Within LC-ωPBE, a Ti dopant on an In site (Ti_In) (next to 3 As and 1 P) in In4Ga3P3As4 in Cm (1-in-12 replacement) (remark: doubtful) is found to have a calculated widest DOS gap near the Fermi level EF of 5.054 eV, a calculated electronic gap between occupied and empty levels of 5.054 eV and a maximum local spin moment of 0.881 Bohr magnetons.
LaPdGaAl2 in Imm2 was studied in HSE12s+SOC, where its calculated Eg equals 0.00 eV.